Computed values

cubic HgTe [F-43m], biaxial ε∥ = -3%, (110) plane | DFT (LDA) | E_strained − E_unstrained 13.70 meV/atom | half-trace of the in-plane stress tensor (compression negative) -2.165 GPa